NiPtNb$_2$ in P4/mmm, Pd$_{Ni}$, 1 out of 8; LDA; electronic density of states near the Fermi level (within about 0.4 eV): 0.742 states/eV per atom